Calculated properties

- BiSbTe3, nanosheet: HSE06@PBE calculated VBM–CBM gap 0.66 eV
- Rh2NiCu (space group Cm), +1.5% uniaxial strain along [100]: AM05 calculated VBM–CBM gap 0.00 eV
- HfV2N3 (space group P-3m1): vdW-DF-cx calculated VBM–CBM gap 0.00 eV
- Sc2GeHfO7 (space group Cm): HSEsol calculated VBM–CBM gap 6.15 eV
- Cd3SSeTe (space group Imm2): LDA calculated VBM–CBM gap 0.53 eV
- InGaO3 (space group R3c): PBE0@PBE calculated VBM–CBM gap 3.72 eV; vs measured: InGaO3 (β-Ga2O3 type, C2/m): band gap = 3.3 eV (approximate)
- FeCo2IrAl8 (space group P4/mmm), at 4 GPa: SCAN calculated VBM–CBM gap 0.00 eV
- PbHfCSn (space group Pmm2), on the lattice of PbVCSn: r2SCAN+rVV10 calculated VBM–CBM gap 0.00 eV
- LaScTaNbO8 (space group P2): HSE06 calculated VBM–CBM gap 5.09 eV
- ordered Ge1.5Si1.5N4 (space group C2), -1% (010) biaxial strain: PBEsol calculated VBM–CBM gap 2.81 eV
- LaNi2Si (space group R-3m): SCAN calculated VBM–CBM gap 0.00 eV
- ordered Mg0.5Zn0.5O (space group P3m1), at 3 gigapascals: vdW-DF-cx calculated VBM–CBM gap 1.90 eV; vs measured: Mg0.5Zn0.5O (alloy): band gap = 4.5 eV (film, metastable solid solution)